Calculated properties

Formula	Space group	System	Functional	Volume [Å^3/atom]
AlBAsSb	R3m	+0.75% biaxial strain in the (0001) plane	GGA-PBE	21.8